DFT results

PBEsol run on orthorhombic Ti6O (Cmmm), (010) slab, 4.1 Å film finished: WF = 3.66 eV
HSE12s run on hexagonal TaMnGe (P-62m), (10-10) slab, 5.6 Å film (remark: doubtful) finished: WF = 4.29 eV